crystal & space group & theory & largest longitudinal piezoelectric stress constant [C/m2] & largest longitudinal piezoelectric modulus d [pC/N] & maximum shear piezoelectric coefficient d [pC/N] & magnitude of d$_{h}$ [pC/N] & max. longitudinal piezo voltage constant g [mV m/N] & largest squared electromechanical coupling coefficient for thickness vibration [%] \\
\hline
ZnSe & P6$_{3}$mc, hexagonal & DFT (r2SCAN) & 0.02 & 0.2 & 0.5 & 0.1 & 2.7 & 0.0 \\